bare C54-TiSi2(001), S atom (bonded to H and C, and to Ti of the surface) of intact adsorbed EtSH, coverage 0.64 per nm² / RPBE ΔSCF on r²SCAN+rVV10 geometries (remark: its lab check passed, but had no case like this; the thin slab distorts; the surface is metastable, as it has a lower form) / EB(S 2p3/2) (EF = 0, calibrated to one experimental line) 163.88 eV
the reaction HF* → F* + H* on Si-terminated tetragonal MoSi2(112) precovered with 14.5 F per nm², 1.24 nm² cell / rev-vdW-DF2 (remark: this method missed its lab check on clean surfaces' barriers; the surface itself rearranges; the layer has a lower arrangement that the search missed; the layer rearranges into a higher form than its reference, and a lower one may exist; may include a further rebuilding of the surface) / activation barrier for the back reaction starting from separately adsorbed products 1.92 eV
F + Zr system (two neutral atoms in free space), lowest electronic state found, relative to the separate atoms / scalar-relativistic ωB97M-V (remark: not checked against measurements) / interaction energy ΔE_int at 1.6 Å -4.999 eV
amorphous In2O3, O atom (neighbours In at 2.04 Å (which has 5 O), In at 2.12 Å (6 O), In at 2.13 Å (5 O); 2.6 Å from the defect) at an O vacancy (charge +2; the missing O was bonded to 4 In; nearest metals In at 2.3 Å, In at 2.5 Å, In at 2.5 Å, In at 2.6 Å and In at 3.1 Å) / DFT-r2SCAN (remark: not checked against measurements; a learned potential made the glass; without the cell's charged background, about 0.2 eV higher per unit of positive charge; with the core hole its sign may differ) / ΔEB(O 1s, initial state) with respect to the pristine-film O average 0.01 eV / defect-induced initial-state shift in the O 1s binding energy of the same atom 0.59 eV
W at the Σ9 symmetric tilt grain boundary with [1-10] tilt axis and (114) habit plane in fcc Rh, most stable site, one solute atom per 1.23 nm² / DFT-r2SCAN / nearest Rh neighbour distance from the W solute 2.56 Å / Bader charge of the W solute 1.18 e / Voronoi volume of the W solute 13.8 Å3
the gas-phase dissociation SiH2(NH2)2⁺ → SiH(NH2)2 + H⁺ / ωB97M-V//ωB97X-D3(BJ) (remark: not checked against measurements) / E_diss at 0 K 8.41 eV
dissociation of gaseous InI into In and I atoms / r²SCAN-D4//ωB97X-D3(BJ) (remark: not checked against measurements) / bond dissociation energy at 0 K 3.26 eV
underdense amorphous InGaZnO4 of density 4.75 g/cm³, In atom (bonded to 6 O at 2.10 to 2.31 Å), defect-free, quenched sample 6 / r²SCAN with semicore states (remark: such values missed their lab check, which had only other elements; a learned potential made the glass) / QCC C_Q for In-115 -236 MHz
H-covered Si(110) surface, apart from the reacting sites, reaction SiHCl3(g) → SiCl3* + H* (dissociative adsorption) at two bonded surface atoms (bare Si and bare Si), 1.25 nm² cell / HSE06-D3(BJ)//r²SCAN+rVV10 with a ωB97M-V cluster correction (remark: r2SCAN+rVV10 missed its lab check on barriers) / activation barrier from the adsorbed state 0.67 eV / saddle-point energy relative to the separated reactants 0.19 eV / Ea,rev 2.53 eV / overall energy barrier (largest rise from any state to a later one) 0.67 eV
amorphous Si3N4 with 4.3 NH2 and 4.3 NH per nm², reaction [C2H3O2]* + RuCp2 → C5H5* + [C2H3O2]Ru(C5H5) (RuCp2 = bis(cyclopentadienyl)ruthenium) at a full inhibitor layer of acetic acid (bound by AcOH + NH2* → C2H3O2* + NH3; 4.3 per nm²), less one molecule per cell,, 1.16 nm² cell, gas at 10 Pa / transition-state theory on ωB97M-V//r²SCAN+rVV10 (remark: not checked against measurements; from a constrained structure, not a true saddle; its edge-sharing tetrahedra may be unusually reactive; one patch of a glass that a learned potential made; the slab has a lower form; with estimated vibrations) / log10 of the first-order rate constant for reaction of the adsorbed species, in s⁻¹, at 250 °C -36.4
OH on the Ni/Si-terminated NiSi(010) surface (b < a < c setting) / rev-vdW-DF2 / closest O(ads)–Si(surf) contact 1.66 Å / d(O–H) in the adsorbate 0.97 Å
Nb on S's site in free-standing monolayer 2H-MoS2 / DFT-HSE06 (remark: a lower bound, as the guest's own compounds aren't counted; not checked against measurements) / formation energy at q = 0 under molybdenum-rich conditions with body-centered cubic niobium as the Nb source 2.47 eV / formation energy at q = 0 under sulfur-rich conditions with body-centered cubic niobium as the Nb source 3.93 eV
dissociative ionization of gaseous WO2S into WO2 + S⁺ + 2 e⁻ by electron impact / CCSD(T)//ωB97X-D3(BJ) (remark: not checked against measurements) / thermodynamic threshold (T = 0 K) 14.64 eV
gas-phase dissociative electron attachment e⁻ + Mo(NtBu)H → MoH⁻ + NtBu / ωB97M-V//ωB97X-D3(BJ) (remark: not checked against measurements; a ground state's spin is unsure) / thermodynamic threshold (T = 0 K) 3.45 eV
dissociation of adsorbed SiBr4 into SiBr3* and Br* on Si-terminated Mo3Si(110) / RPBE//rev-vdW-DF2 (remark: DFT didn't follow the whole path) / ETS relative to the gas-phase reactant 0.62 eV
antipolar o-Hf0.5Zr0.5O2 (Pbca) with 12.5% Nd cation substitution compensated by 3.12% vacancies on the O sublattice, stress-free, one quasi-random Hf14Zr14Nd4O62 cell / DFT-PBEsol (remark: not checked against measurements) / energy difference from the polar Pca2_1 phase, E − E(Pca2_1) 0.2 meV per formula unit